Computed values

[DFT (PBEsol)] Sr2TiZrO6 in P4/mmm (remark: doubtful): orientationally averaged effective hole mass (harmonic average) = 1.264 m_e
[vdW-DF2] CdHgBe3Se5 in Imm2, [100] axis strained uniaxially by -1.2%: orientationally averaged effective hole mass (harmonic average) = 0.335 m_e
[PBEsol+U] CuCNTe in R3m: orientationally averaged effective hole mass (harmonic average) = 0.319 m_e
[DFT (PBEsol)] Ba3ZrTi2O9 in P4mm, [100] axis strained uniaxially by +1.2% (remark: doubtful): orientationally averaged effective hole mass (harmonic average) = 1.278 m_e